First-principles data

At the r²SCAN+rVV10 level, a single Ag adatom on hydroxylated α-Al2O3(0001), with 15.3 bridging OH per nm² shows a distance to the closest O atom at the energetically most favorable site of 2.33 angstrom, a h_ad at the global-minimum site (zero at the clean surface's outermost atom) of 1.42 angstrom, a Bader charge at the lowest-energy site of -0.03 e and a Hirshfeld spin moment (absolute value) of the adsorbed atom at its global-minimum adsorption site of 0.79 Bohr magnetons.